Within PET-OMat-S (machine-learned potential), Co4Ni3Cu5 in Pmm2 is found to have a mean atomic volume of 11.2 Å^3/atom.
The (10-10) facet of zinc oxide (ZnO) (8.5-Å-thick slab) was studied in PBEsol (remark: doubtful: it includes the strain energy of another functional's geometry), where its surface energy γ equals 0.92 J/m².